Q: What does DFT (r2SCAN) give for BiF8NaPd2 (I422, no. 97)?
A: The average Na Bader charge is 0.92 e, the average Bi Bader charge is 2.30 e, the average Pd Bader charge is 1.17 e and the average F Bader charge is -0.70 e.

Q: What does r2SCAN+rVV10 give for LaYS3 (Pnma)?
A: The effective electron mass in the a direction is 1.4 m₀, the electron effective mass along [010] is 2.5 m₀ and the electron effective mass along c is 3.0 m₀.